Computed values

r2SCAN+U predicts that Mg4VO5 [I4/m] has a net magnetic moment μ of 0.00 μB/atom.
r2SCAN's bands with HSE06's correction to the gap (with spin-orbit coupling) gives the yttrium copper sulfide YCu$_{3}$S$_{3}$ [R-3] (temperature: 300, doping: 20) a computed band gap with SOC (negative for band overlap) of 2.21 eV.